First-principles data

crystal; symmetry; case; method; calculated smallest direct gap [eV]
CuPt-ordered AlGaAs2 (11-20); R3m, no. 160; 10.1-Å-thick slab; HSE06@PBE; 1.767